First-principles data

Formula  Symmetry  System  Functional  Result
Ni8Zn5HgGe2  Cmmm  +0.8% biaxial strain in the (001) plane  DFT (PBEsol)  density of states N(E) averaged over approximately E_F ± 0.4 eV 0.495 states/eV per atom; strain energy E_s 0.204 meV atom⁻¹; mean in-plane normal stress in the tension-positive convention 0.751 GPa
CdMg₃P₃Rb  No. 25  on the lattice of CsMg3CdP3  r2SCAN meta-GGA  bulk modulus K 27 GPa